First-principles data

r2SCAN gives the NiAsP(010) surface [Pca2_1] (16.7 Å thin film) a calculated bandgap of 0.00 eV.
revPBE predicts that Ga3AsSb2 [P3m1] (remark: doubtful) has a density of states within about 0.2 eV of the Fermi energy of 0.026 states/eV per atom.
r²SCAN+D3(BJ) predicts that Hf4S5ClSe2 [P3m1] (large pair separation) has a binding energy E_b of the defect pair (negative for attraction) of -0.004 eV.
RPBE gives the bcc Ta(110) surface (13.9 Å thin film) (remark: doubtful: it includes the strain energy of another functional's geometry) a surface energy σ of 2.28 J/m^2. As measured, Ta (bcc, Im-3m) has a mean surface energy of 2.9 J/m² (best value, extrapolated to 0 K).